Formula; System; Theory; Valence band edge of the slab, referenced to the vacuum level [eV]; Lowest unoccupied state of the slab, referenced to the vacuum level [eV]
Si(100)-(2×1) slab, one OH plus one H per dimer, every OH on the same row side; 1.18 nm² cell; HSE06//r²SCAN+rVV10; -5.19; -3.41